{"compound": "As₂SSc₆", "space_group": "C2/m", "method": "r2SCAN", "average volume per atom [Å^3/atom]": 20.4}